| formula | symmetry | case | theory | calculated electronic band gap [eV] |
|---|---|---|---|---|
| Sr4Pd8Bi3Sb | Fmm2 | (010) in-plane biaxial strain of +3%, no out-of-plane cell relaxation | HSE06 | 0.00 |
| FeCuSi | Cmcm | - | r2SCAN | 0.00 |
| niobium monosulfide (NbS) | P-6m2 | - | OFR2 | 0.00 |
| NaLiTa2O6 | R3 | R3 order with 100% unlike pairs | HSE06 | 5.00 |
| Hf2TiSe4Te2 | C2/m | - | r²SCAN-L | 0.00 |
| Al2GaP2As | I4mm | +1.5% biaxial strain in the (110) plane | HSE03 | 0.00 |
| Y2RuZnC | P4/mmm | (100) in-plane biaxial strain of +2%, no out-of-plane cell relaxation | HSE06 | 0.00 |
| Pb2CSn | Ama2 | +1.5% isotropic strain within the (001) plane | GAM | 0.00 |
| Cs6AgAuO2 | P-6m2 | - | WC | 1.54 |
| Ge5Si5C4 | R3m | at 6 GPa | r2SCAN | 0.00 |
| K2TlInSb2 | Cm | - | TPSSh | 0.38 |
| Be2SnPbAs4 | I-4 | - | HSE12s | 0.57 |